{"formula": "orthorhombic tridymite (SiO2)", "sg": "C2221", "xc": "PBEsol", "ε(0)": 4, "expt.": "SiO2 (amorphous, fused quartz): static permittivity 3.9 (at 1 MHz)"}
{"formula": "Hf2ZrTiO8", "sg": "P2", "case": "-0.8% uniaxial strain parallel to [001]", "xc": "PBEsol", "E_strain [meV per atom]": 0.228, "uniaxial stress σ (positive in tension) [GPa]": -0.707}
{"formula": "GaAlNSb", "sg": "Pmm2", "xc": "HSE06", "calculated E_gap [eV]": 0.0}
{"formula": "tetragonal Ruddlesden-Popper Sr3Hf2O7", "sg": "I4/mmm", "case": "-1% uniaxial strain along [110]", "xc": "PBEsol", "hole effective mass (harmonic mean over directions) [m₀]": 1.354, "E_strain [meV per atom]": 0.963, "uniaxial stress σ (positive in tension) [GPa]": -1.993}
{"formula": "NbW3Se8", "sg": "Pmm2", "xc": "GFN1-xTB (tight binding)", "atomic volume [Å³/atom]": 18}
{"formula": "CdHgPBr", "sg": "Pmm2", "case": "at p = 2 GPa", "xc": "PBEsol", "electron band mass [m₀]": 0.15}
{"formula": "ZrNbCN", "sg": "P4mm", "case": "-1.5% uniaxial strain parallel to [001]", "xc": "PBE", "lattice parameter a [Å]": 3.227, "unit cell dimension c [Å]": 17.90, "density ρ [g/cm3]": 7.486, "mean nearest-neighbour distance [Å]": 2.221, "smallest first-neighbour distance of niobium [Å]": 2.182, "largest Nb–ligand distance in the first coordination shell [Å]": 2.283}
{"formula": "IrAgCuAl9", "sg": "P4mm", "xc": "MACE-MPA-0 (machine-learned potential)", "min. optical phonon freq. at Γ (imag. as negative) [cm^-1]": 25.34}
{"formula": "CaTiO3", "sg": "Pm-3m", "case": "at the lattice parameters of PbTiO3", "xc": "r2SCAN", "mean nearest-neighbour distance [Å]": 2.131, "mean distance d_avg of the 12 nearest atoms from the Ca site [Å]": 2.783}
{"formula": "ordered In0.5Al0.5Sb", "sg": "R3m", "xc": "LDA", "Hill shear modulus [GPa]": 26.64, "VRH-averaged elastic modulus E [GPa]": 68.28, "energy per atom referenced to the P3m1 structure [meV per atom]": -4.86, "νH": 0.282, "theoretical Vickers hardness (Hv, empirical model) [GPa]": 4.022}
{"formula": "NbSnS4", "sg": "P2/m", "xc": "PBE+D3(BJ)", "DOS within ~0.2 eV of EF [states/eV per atom]": 0.446}
{"formula": "Li2F", "sg": "P-3m1", "xc": "SevenNet-0 (machine-learned potential)", "Hill shear modulus [GPa]": 10.68, "VRH-averaged elastic modulus E [GPa]": 29.38, "elastic constant C11 [GPa]": 55.09, "elastic constant C12 [GPa]": 30.38, "elastic constant C13 [GPa]": 23.28, "elastic constant C33 [GPa]": 98.39}